{"compound": "Cu substituting for Sc at the coincidence interface of Al3Sc(111) with N-terminated wurtzite AlN(000-1)", "system": "preferred site, area per solute 1.16 nm², surface cell ratio 4:13, relative rotation 13.9°, residual AlN strain 3.2% / 3.2%", "method": "r2SCAN meta-GGA", "remark": "an idealized interface, with no sites tried inside the AlN", "minimum Cu-N distance from the solute [Å]": 2.08, "minimum Cu-Al distance from the solute [Å]": 2.44, "Bader charge of solute Cu [e]": -0.66, "magnetic moment of the Cu solute (Hirshfeld) [Bohr magnetons]": 0.00, "Cu solute Voronoi volume [Å^3]": 17.1}